First-principles data

ωB97M-V/SMD//B3LYP-D4 run on aqueous reaction Y(OH)2(H2O)-OSi(OH)3 + H3PO4 (Y–O cleavage, Y silicate cluster model), 3 further explicit waters, etchant at 1 mol/L, a path on which the metal first binds the new group (remark: this method missed its lab check; the change with temperature is unreliable; the metal has fewer neighbors than in many solids, so may react far more easily than its film; the metal may hold too few waters; ωB97M-V's barriers on metals are below measured ones; forms with a further bridge, which can be much lower, were left out) finished: effective activation Gibbs energy at 80 °C (maximum rise above the lowest preceding minimum, reactants included) = 43.6 kJ/mol, common logarithm of the transition-state theory (TST) rate per bond per second in 1 molar etchant at 80 °C = 6.4, effective activation Gibbs energy at 160 °C (maximum rise above the lowest preceding minimum, reactants included) = 44.7 kJ/mol, common logarithm of the transition-state theory (TST) rate per bond per second in 1 molar etchant at 160 °C = 7.6